First-principles data

r²SCAN+U+rVV10 predicts that CrVF7 in P-1 has a largest atomic magnetic moment of 2.41 μ_B, a net magnetization of 0.00 T and an energy by which FM order is favored over the best competing order of -1 meV per magnetic atom.
r²SCAN predicts that Fe₂Rh in #139 has a crystallographic density D_x of 9.24 g/cc, an E_compound − E_competing phases of 3 meV atom⁻¹, a crystal binding energy relative to isolated atoms of 5.12 eV per atom and a N(E_F) of 0.50 per eV per atom.